HSE06 ΔSCF on r2SCAN+rVV10 geometries run on β-Si₃N₄ (0001) with surface densities of 6.0 nm⁻² for NH₂ and 6.0 nm⁻² for NH, Si atom (in H5N2Si; bonded to 2 H and N, and to N of the surface) of the adsorbed product of the step N-SiH2Cl* + N2H4 → N-SiH2(NHNH2)* + HCl (earlier: SiH2Cl2 binds at N-H and loses Cl as HCl), coverage 0.67 per nm² (remark: not checked against measurements; the product may have lower forms) finished: Si 2p3/2 core-electron binding energy shift (ΔCEBE) from Si attached to 2 H and 2 Cl in an isolated SiH₂Cl₂ molecule = -3.63 eV